DFT results

r2SCAN on r2SCAN+rVV10 geometries gives 2H-WSe2 (P63/mmc) with Nb on 12.5% of the W sites (2.0×10²¹ cm⁻³) (bulk layered crystal, periodic array of neutral dopants, at the undoped r2SCAN+rVV10 lattice, no spin-orbit coupling) (remark: not checked against measurements) a ΔE_V on doping (host-core aligned) of 0.174 eV, a Bloch spectral weight of the VB edge of 95 %, a proportion of the VBM wavefunction residing on Nb of 11 %, a CBM shift upon doping, with host-core alignment of 0.088 eV, a fraction of spectral weight preserved at the conduction band edge of 96 % and an atom-projected weight of Nb at the conduction band edge E_C of 3.1 %.
binary-encounter-Bethe (BEB) theory on Hartree-Fock orbitals with an ωB97M-V threshold gives gaseous TiCp2Cl (name: chlorobis(cyclopentadienyl)titanium) (remark: not checked against measurements; Hartree-Fock's electronic state may differ from DFT's) a total cross section for ionization by electron impact at 8 eV of 0.325 Å², a total cross section for ionization by electron impact at 10 eV of 1.06 Å², a total cross section for ionization by electron impact at 12 eV of 2.62 Å², a total cross section for ionization by electron impact at 15 eV of 5.49 Å², a total cross section for ionization by electron impact at 20 eV of 11.2 Å² and a total cross section for ionization by electron impact at 30 eV of 19.7 Å².